DFT results

near-surface outward diffusion of atomic N in the Sc-terminated ScSi(010) slab, axes c < a < b, the most weakly bound atom of an adsorbed layer of 5.2 N atoms/nm² (3 per cell), with the others left on the surface, from its most stable site up to 2.15 Å deep to that on the surface | BEEF-vdW on rescaled rev-vdW-DF2 geometries (remark: not checked against measurements; a lower route may have been missed; not the effective barrier, as the route passes a lower minimum that would trap the atom) | energy of the saddle point relative to the starting site, without zero-point energy: 0.08 eV
outward diffusion of P at the TiN(100) surface, 1.4 P atoms/nm², from its most stable site 2.15 to 4.3 Å deep to that on the surface | rev-vdW-DF2 (remark: not checked against measurements; metastable, as a structure with a displaced host atom lies over 1 eV lower; the saddle leads to a state with a displaced host atom; not the effective barrier, as the route passes a lower minimum that would trap the atom) | energy of the saddle point relative to the starting site, without zero-point energy: 0.46 eV